Calculated properties

Calculations on 3R-MoS₂ in R3m, rhombohedral (-0.75% biaxial strain parallel to (0001)) with rev-vdW-DF2 yield a strain energy per atom of 1.796 meV/atom and an average in-plane stress (tensile positive) of -2.086 GPa.
Calculations on monoclinic W₃MoS₄Se₄ in Cm, monoclinic (+4.5% [001]/[010] shear strain) with GFN1-xTB (tight binding) yield a strain energy per atom of 8.534 meV/atom and a σ_shear of 3.375 GPa.
With PET-OMat-S (machine-learned potential), we obtain for monoclinic Sn₄S₂SeTe in C2/m, monoclinic (-0.5% biaxial strain parallel to (100)) a strain energy per atom of 0.164 meV/atom and an average in-plane stress (tensile positive) of -0.205 GPa.
Calculations on CoNi3Si4 in R3 (-0.5% biaxial strain in the (0001) plane) with MACE-MPA-0 (machine-learned potential) yield a strain energy per atom of 0.547 meV/atom and an average in-plane stress (tensile positive) of -1.600 GPa.
With DFT-PBEsol, we obtain for Cs2Ag4Cl4IBr in Pm (-2.4% uniaxial strain along [001]) a strain energy per atom of 0.278 meV/atom and an axial stress under uniaxial loading (tensile positive) of -0.121 GPa.
With PET-OMat-S+D3(BJ) (machine-learned potential), we obtain for InGaSeTe in P3m1 (+2.25% shear strain between [0001] and [11-20]) a strain energy per atom of 0.389 meV/atom and a σ_shear of 0.197 GPa.
Calculations on orthorhombic Au₂Cu₂In₃Sn in Pmm2, orthorhombic (+0.5% biaxial strain parallel to (001)) with SevenNet-0 (machine-learned potential) yield a strain energy per atom of 0.148 meV/atom and an average in-plane stress (tensile positive) of 0.230 GPa.
Calculations on CoNi3Al4 in Im-3m (+0.5% biaxial strain in the (001) plane) with SevenNet-0 (machine-learned potential) yield a strain energy per atom of 0.181 meV/atom and an average in-plane stress (tensile positive) of 0.493 GPa.